HISS run on bixbyite In2O3 (space group Ia-3), As atom occupying an O lattice site, spin magnetic moments of 1 and 0 μB in charge states +4 and +3, respectively (remark: it has rearranged away from the named sites; one charge is never the lowest (negative U); the host also self-traps holes; such values missed their lab check) finished: vertical emission energy for radiative hole capture at charge state +3 = 0.86 eV, vertical photoionization energy for hole emission from charge state +4 = 3.03 eV
ωB97X-D3(BJ) run on transition state of the gas-phase abstraction Sc(acac)3 + OH → Sc(CH3C(O)CHC(CH2)O)(acac)2 + H2O, doublet path; acac: acetylacetonate finished: breaking C–H bond length = 1.22 Å, breaking-bond C-H MBO = 0.67, bond-forming O···H distance = 1.32 Å, BO_Mayer(O–H) of the forming bond = 0.36
optB88-vdW on rev-vdW-DF2 geometries run on clean cobalt (0001) surface, ordered monolayer of the thiol C11H22S (R-SH → RS* + ½ H2, R = undec-10-enyl), packing density 3.81 molecules/nm², 1 per supercell (remark: not checked against measurements; noisy by about 0.05 eV) finished: work function of the unfunctionalized surface = 5.23 eV
rev-vdW-DF2//r2SCAN+rVV10 run on clean GaSb(110), reaction SiH4(g) → SiH3* + H* (dissociative adsorption; SiH3 goes to the Ga atom and H to the Sb atom) at two bonded surface atoms (bare Ga and bare Sb), 1.58 nm² cell (remark: r2SCAN+rVV10 missed its lab check on barriers) finished: activation barrier relative to the adsorbed state = 1.14 eV, transition state energy with respect to the isolated reactants = 0.87 eV, activation energy for the back reaction = 0.60 eV, maximum uphill energy along the reaction pathway, from any state to any later one = 1.14 eV
DFT (r2SCAN) run on amorphous Ga-Zn oxide (Ga:Zn = 1:5), O atom (bonded to 4 Zn; 3.74 Å from the defect) at interstitial H (charge +1; as a hydroxyl; nearest metals Zn at 2.3 Å, Zn at 2.5 Å, Zn at 2.5 Å, Zn at 2.6 Å and Zn at 2.7 Å) (remark: such values missed their lab check; a learned potential made the glass) finished: ¹⁷O QCC (C_Q) = 1.64 MHz, electric field gradient asymmetry parameter = 0.38
harmonic transition-state theory on optB88-vdW//rev-vdW-DF2 run on reaction Ir(EtCp)(chd)* → Ir(chd)* + (EtCp)* on Ir(211), chd: 1,3-cyclohexadiene (remark: the same calculation in rev-vdW-DF2 missed its lab check on barriers; an adsorbate's ring lies on the surface, and has nearly left its metal) finished: log10(kf/s⁻¹) at 200 °C = 12.0, log10(kf/s⁻¹) at 300 °C = 12.1, log10(kf/s⁻¹) at 400 °C = 12.3
DFT (r2SCAN) run on amorphous gallium zinc oxide (1:2 Ga:Zn) with one O replaced by F, charge state +1, fluoride ion, bond lengths F–Ga 1.84 Å, F–Zn 2.13 and 2.15 Å (remark: a learned potential made the glass) finished: highest harmonic vibrational frequency of the defect atoms (host fixed) = 510 cm-1, Bader charge on that F atom = -0.78 e
TASK on r2SCAN+rVV10 geometries run on shorted capacitor of polar (Pca21) Hf0.5Zr0.5O2 (001) on Ti-ended TiN(111) and under Ta(110), 8 cation planes thick, ordered alloy, rock-salt TiN and bcc Ta strained to fit the film, abrupt single-domain model, polarization counted from cubic fluorite, polarized toward the top interface (remark: the same calculation in HSE06 missed its lab check) finished: Schottky barrier for electrons ΦBn (P away from the contact) = 1.25 eV, electron SBH at the interface on the head side of the polarization vector = 2.02 eV, hole barrier height for polarization directed away from the interface = 4.11 eV, hole barrier Φh at the interface with positive bound polarization charge = 3.34 eV